Crystal & Symmetry & Case & Functional & Result \\
\hline
Au$_{9}$CuIn$_{2}$ & P4/mmm, no. 123 & neutral antisite In on the Au sublattice (In$_\text{Au}$) (site 4 of 4), 24-atom cell, from the pure elements & PET-MAD-S 1.6 (machine-learned potential) & formation energy -0.03 eV \\
Zr$_{2}$Mo$_{2}$C$_{3}$(11$\bar{2}$0) & R3m, no. 160 & 4.7 Å film & hybrid DFT (HSE06) & calculated band gap 0.00 eV \\
tantalum diarsenide (TaAs$_{2}$) & I4/mmm, no. 139 & (1 1 0) surface, 9.6 Å film & hybrid DFT (HSE06) & calculated band gap 0.00 eV \\
MnCoPt2Ni2 & P2/m & (001) surface, 19.0 Å film & DFT (LDA) & density of states within about 0.2 eV of the Fermi level 1.343 states/eV per atom; spin polarisation near the Fermi level -1.74 %; largest spin moment on one atom 3.213 μB \\
V$_{2}$IrTe$_{6}$ & C2/m, no. 12 & - & DFT (PBEsol) & density of states within about 0.2 eV of the Fermi level 0.619 states/eV per atom; spin polarisation near the Fermi level 44.61 %; shear modulus (Hill average) 43.79 GPa; Young's modulus (Hill average) 109.5 GPa; largest spin moment on one atom 1.493 μB; Poisson's ratio (Hill average) 0.250 \\
Mg2Pt5AsP & P4mm & - & DFT (PBEsol) & bulk modulus 167 GPa \\
V$_{13}$Pd$_{3}$ & Amm2, no. 38 & - & GAM & density of states within about 0.4 eV of the Fermi level 1.098 states/eV per atom \\
U$_{2}$Ni$_{2}$Sn & P4/mbm, no. 127 & - & DFT (LDA) & density of states within about 0.4 eV of the Fermi level 2.091 states/eV per atom; spin polarisation near the Fermi level 22.50 %; largest spin moment on one atom 0.661 μB \\
ScIn$_{4}$AlN$_{6}$ & C2, no. 5 & neutral missing N atom (v$_\text{N}$) (next to 3 In and 1 Sc), 36-atom cell & hybrid DFT (HSE06) & mean outward shift of the defect site's first shell of neighbours -0.075 Å; largest shift of a host atom 0.178 Å \\
SrPdAgAs$_{2}$ & P4/nmm, no. 129 & - & PET-OMat-S (machine-learned potential) & bulk modulus 73 GPa \\
GeSiCSn & I2$_{1}$2$_{1}$2$_{1}$, no. 24 & neutral antisite Si on the C sublattice (Si$_\text{C}$), 32-atom cell & hybrid DFT (HSE06) & calculated widest gap near the Fermi level 0.562 eV; calculated gap between filled and empty levels 0.562 eV \\
TiNi$_{4}$Au & F$\bar{4}$3m, no. 216 & neutral H interstitial (H$_\text{i}$), 24-atom cell & hybrid DFT (HSE06) & density of states within about 0.4 eV of the Fermi level 0.444 states/eV per atom \\